Compound	Symmetry	System	experiment	Method	Remark	Result
MgHgO2	R-3m	-	-	r2SCAN	-	calculated minimum direct band gap 2.783 eV
Ga2CuAgO4	P-6m2, #187	-	-	LDA	doubtful	directionally averaged hole effective mass (harmonic mean) 5.071 m0
SnS2	R-3m, #166	-	SnS2 (2H, P-3m1): band gap = 2.2 eV (indirect)	HISS	-	calculated energy gap 2.20 eV
Zn3Hg2SSe4	R3m, #160	+2.4% biaxial strain in the (11-20) plane	-	Stillinger-Weber (force field)	-	average volume per atom 24.9 Å3/atom